First-principles data

At the HISS level, a regular Si atom (as a self-trapping site) near the interface of HfO2/SiO2 on Si0.75Ge0.25(001) strained to Si (0.2 Å into the amorphous HfO2 from interface 2, the first interface of SiO2 with HfO2, at a site bonded to 4 O) (remark: one site in one model; shallow levels aren't counted) shows a stable charge across the gap of Si0.75Ge0.25 of 0.00 e.
According to transition-state theory on r2SCAN+rVV10, the reaction Ga-O-H* + Sn(NMe2)4 → Ga-O-Sn(NMe2)3* + HNMe2 (next cycle's ligand exchange; following O-H* + GaMe3 → O-GaMe2* + CH4 and then O-GaMe2* + H2O → O-GaMe(OH)* + CH4 and then O-GaMe(OH)* + H2O → O-Ga(OH)2* + CH4; the grafted Ga is bonded to one O and one OH of the surface) on α-cristobalite SiO2(101) surface with 4.9 single silanol groups/nm² (1.63 nm² supercell) (remark: this method missed its lab check on barriers; a barrierless path may exist; a lower path may exist; the products lie above the transition state; the starting surface has a lower form) has a log10 of the rate constant of crossing the barrier in s⁻¹ (from the adsorbed state, 100 °C) of 9.2, a log10 of the rate constant of crossing the barrier in s⁻¹ (from the adsorbed state, 200 °C) of 10.0, a log10 of the rate constant of crossing the barrier in s⁻¹ (from the adsorbed state, 300 °C) of 10.6 and a log10 of the rate constant of crossing the barrier in s⁻¹ (from the adsorbed state, 400 °C) of 11.0.